Within r²SCAN, orthorhombic BaAg2O4 (Fmmm) is found to have a volume of 17 Å³ per atom.

double perovskite Rb2AgSbCl6 was studied in r²SCAN+rVV10, where its volume equals 29 Å³ per atom.

orthorhombic Ac3Pd4Bi (Pmmm) was studied in r²SCAN, where its volume equals 27 Å³ per atom.

trigonal CoOsBe4 (P321) was studied in r²SCAN, where its volume equals 10 Å³ per atom.

BaAuAs (P63/mmc) was studied in r²SCAN, where its volume equals 28 Å³ per atom.

Within PBEsol, Tm2Ir3Cu (R-3m) is found to have a volume of 17 Å³ per atom.

Within r²SCAN, BaAlBO4 (Pna21) is found to have a volume of 13 Å³ per atom.

hexagonal NbIrBe (P-62m) was studied in r²SCAN, where its volume equals 13 Å³ per atom.